First-principles data

SnHgCu2S4 (Pmn21, No. 31), (010) surface plane, 13.4 Å thick film
functional: DFT-r2SCAN
γ_surf: 0.53 J/m²

PbCa2 (Pnma, No. 62), (100) surface plane, 7.4 Å thick film
functional: vdW-DF2
remark: doubtful: it includes the strain energy of another functional's geometry
γ_surf: 0.50 J/m²

CdCu2GeSSe3 (Cm, No. 8), (010) surface plane, 12.0 Å thick film
functional: DFT-HSE06
γ_surf: 0.45 J/m²

Pt2ZrSr (P4/mmm, No. 123), (110) surface plane, 9.6 Å thick film
functional: HISS
remark: doubtful: it includes the strain energy of another functional's geometry
γ_surf: 0.90 J/m²

Ni2Ca2Ge (C2/c, No. 15), (010) surface plane, 11.0 Å thick film
functional: DFT-PBEsol
γ_surf: 1.12 J/m²

HgK2Te2 (C2/m, No. 12), (010) surface plane, 14.1 Å thick film
functional: MACE-MPA-0+D3(BJ) (machine-learned potential)
γ_surf: 0.25 J/m²

GaB2As2Sb (Imm2, No. 44), (100) surface plane, 5.3 Å thick film
functional: DFT-PBEsol
γ_surf: 0.89 J/m²

AuPtTi (I4mm, No. 107), (110) surface plane, 9.4 Å thick film
functional: DFT-r2SCAN
γ_surf: 1.53 J/m²